gaseous Ir(C4H6)⁺ (singlet, cation of: (butadiene)iridium) was studied in ωB97X-D3(BJ), where its Hirshfeld charge on the Ir atom equals 0.53 e and its Hirshfeld charge on the butadiene ligand equals 0.47 e. inward oxygen diffusion at Mo3Si(110) (Si-terminated) (1.5 O atoms/nm², from its most stable site on the surface to that up to 2.15 Å deep) was studied in rev-vdW-DF2 + harmonic transition-state theory (remark: not checked against measurements), where its log10 of the rate constant in s⁻¹ (200 °C) equals -17.5, its log10 of the rate constant in s⁻¹ (300 °C) equals -12.2 and its log10 of the rate constant in s⁻¹ (400 °C) equals -8.5. An O atom (in C5MoO5; bonded to C; one of 5 alike) of reacted Mo(CO)6 (split into C5MoO5 (on Al and Ni) and CO (on Ni)) on clean (110) surface of NiAl (coverage 1.08 per nm²) was studied in PBEsol ΔSCF on r2SCAN+rVV10 geometries (remark: its lab check passed, but had no case like this; other products may be lower), where its core-level O 1s binding energy (from the Fermi level, calibrated to one measured line) equals 532.50 eV. A Ta atom occupying a Ga lattice site (TaGa) in beta-Ga2O3 (#12) (on the 4i site with 6 O neighbours at a mean 2.00 Å, in the growth that favours it most, with chemical potentials relative to the elements of -2.49 eV for Ta and -0.17 eV for Ga) was studied in r2SCAN with HSE06 band edges (remark: a lower state may be missing; not checked against measurements), where its formation energy with Fermi level at valence band top (charge +2) equals -5.63 eV and its formation energy with Fermi level in mid gap equals -1.43 eV. the gas-phase dissociative ionization e⁻ + ZnEt(iPr) → Zn(iPr)⁺ + C2H5 + 2 e⁻ was studied in ωB97M-V//ωB97X-D3(BJ) (remark: not checked against measurements), where its thermochemical threshold energy at 0 K equals 9.50 eV. SiH3Cl on an otherwise clean Rh(111) surface (coverage 1.01 per nm², reacted: split into SiCl (on Rh) and 3 × H (on Rh), 3 Si-H bonds opened) was studied in r2SCAN+rVV10, where its shortest bond from adsorbate Si to surface Rh equals 2.27 Å and its shortest bond from adsorbate H to surface Rh equals 1.77 Å. Within DD-RSH-CAM, Ni on Ba's site in tetragonal BaTiO3 (P4mm) (remark: the perfect host is probably unstable at 0 K; this method missed its lab check on levels) is found to have a zero phonon line (electron capture at charge +1) of 3.43 eV, a relaxation energy (electron capture at charge +1) of 1.42 eV, a mean phonon energy (electron capture at charge +1) of 72 meV, a lower bound on the Huang Rhys factor (electron capture at charge +1) of 19.6, a classical barrier to nonradiative capture (electron capture at charge +1) of 0.71 eV and an emission peak if radiative (electron capture at charge +1) of 2.01 eV. Within r2SCAN+rVV10, a rutile cell of 8 TiO2 formula units with 1 Ti replaced with Al and 1 H inserted interstitially (lowest arrangement found, (101) film clamped to the lattice of IrO2, space group P1) (remark: not checked against measurements; for one orientation of the dopants) is found to have an effective coordination number of Ti of 5.8, a largest displacement of Ti from its ideal site of 0.21 Å, a largest displacement of O from its ideal site of 0.25 Å, a mean bond length of H of 0.985 Å, a shortest bond of H of 0.985 Å and an effective coordination number of H of 1. the isolated neutral Br–Cd diatomic system (lowest electronic state found, classical scattering by the repulsive part of the potential, by centre-of-mass energy) was studied in scalar-relativistic r2SCAN (remark: not checked against measurements), where its momentum-transfer cross section (at 100 eV) equals 4.72 Å², its momentum-transfer cross section (at 300 eV) equals 3.03 Å², its momentum-transfer cross section (at 1000 eV) equals 1.71 Å² and its momentum-transfer cross section (at 3000 eV) equals 0.888 Å². Within ωB97M-V//ωB97X-D3(BJ), the gas-phase DEA reaction MoOCl3 + e⁻ → MoOCl2⁻ + Cl (remark: not checked against measurements) is found to have a thermochemical threshold energy at 0 K of 1.01 eV. Within DFT-r2SCAN, an O atom (bonded to 1 In, 1 Ga and 2 Zn; 3.36 Å from the defect) at interstitial H (charge -1; as a hydroxyl; nearest metals Zn at 2.2 Å, Zn at 2.3 Å, Ga at 2.4 Å, In at 2.7 Å and In at 3.0 Å) in InGaZnO4 with an amorphous structure (remark: not checked against measurements; a learned potential made the glass; it may ionize in a larger cell; metals trap two of the electrons, and in HSE06 such forms are almost never as stable as charge +1; includes a lasting rearrangement of the glass; without the cell's charged background, about 0.2 eV higher per unit of positive charge; with the core hole its sign may differ) is found to have an initial-state O 1s binding-energy shift (relative to its element's mean in the defect-free film) of 0.25 eV and an initial-state O 1s binding-energy shift (relative to the same atom without the defect) of -0.24 eV. Within harmonic transition-state theory on optB88-vdW//rev-vdW-DF2, the reaction CHC* → C2* + H* on Cu(111) (remark: the same calculation in rev-vdW-DF2 missed its lab check on barriers) is found to have a log10 of the forward rate constant in s⁻¹ (200 °C) of -1.6, a log10 of the forward rate constant in s⁻¹ (300 °C) of 0.9, a log10 of the forward rate constant in s⁻¹ (400 °C) of 2.7 and a log10 of the backward rate constant in s⁻¹ (300 °C, per site at unit coverages) of 5.5.